crystal  functional  TS W···N distance (bond cleavage) [Å]  magnitude of the imaginary vibrational wavenumber at the saddle point, slab kept rigid [1/cm]  net adsorbate charge at the transition state from Bader analysis [e]  ZPVE correction to the forward barrier height [eV]
reaction W((CH3)3CN)2(N(CH3)2)* → W((CH3)3CN)(N(CH3)2)* + (CH3)3CN* on Si-terminated tetragonal WSi2(112)  rev-vdW-DF2  3.48  35  -1.36  -0.07